Simulation summary

a-Hf-Si-O (cation ratio Hf:Si = 58:42); r2SCAN+rVV10 (remark: a learned potential made the glass; this method failed its lab check; its conductivities tend to be low); Allen-Feldman thermal conductivity at 600 K: 0.774 W/(m·K)
amorphous In44Ga30Zr26 oxide; r2SCAN+rVV10 (remark: a learned potential made the glass; this method failed its lab check; its conductivities tend to be low); Allen-Feldman thermal conductivity at 100 K: 0.467 W/(m·K); Allen-Feldman thermal conductivity at 150 K: 0.627 W/(m·K); Allen-Feldman thermal conductivity at 200 K: 0.737 W/(m·K); Allen-Feldman thermal conductivity at 250 K: 0.813 W/(m·K); Allen-Feldman thermal conductivity at 400 K: 0.931 W/(m·K); Allen-Feldman thermal conductivity at 500 K: 0.966 W/(m·K)
a-HfLaON (30.6 at.% Hf, 8.6 at.% La, 34 at.% O and 26.7 at.% N); r2SCAN+rVV10 (remark: a learned potential made the glass; this method failed its lab check; its conductivities tend to be low); Allen-Feldman thermal conductivity at 100 K: 0.406 W/(m·K); Allen-Feldman thermal conductivity at 150 K: 0.536 W/(m·K); Allen-Feldman thermal conductivity at 200 K: 0.633 W/(m·K); Allen-Feldman thermal conductivity at 250 K: 0.704 W/(m·K); Allen-Feldman thermal conductivity at 400 K: 0.817 W/(m·K); Allen-Feldman thermal conductivity at 500 K: 0.852 W/(m·K)
amorphous silicon calcium yttrium oxide (Ca/(Si+Ca+Y) = 0.32, Y/(Si+Ca+Y) = 0.12); r2SCAN+rVV10 (remark: a learned potential made the glass; this method failed its lab check; its conductivities tend to be low); Allen-Feldman thermal conductivity at 600 K: 0.915 W/(m·K)